Calculations on ZrPdSn (space group F-43m) with DFT-r2SCAN yield an E_form of -0.9 eV atom⁻¹.